With HSE06 on r2SCAN geometries, we obtain for an O atom (bonded to 1 In and 2 Ga; 3.09 Å from the defect) at an O vacancy holding one H (charge -1; as H on metal; the missing O was bonded to 2 In and 1 Ga; nearest metals Ga at 1.9 Å, In at 2.0 Å, In at 2.2 Å, Zn at 3.3 Å and Zn at 3.4 Å) in a-InGaZnO₄ (low density, 4.75 g/cc) (remark: such values missed their lab check; a learned potential made the glass; the structure isn't a minimum in HSE06; metals trap two of the electrons, and in HSE06 such forms are almost never as stable as charge +1) a nuclear quadrupole coupling constant C_Q of ¹⁷O of 5.31 MHz.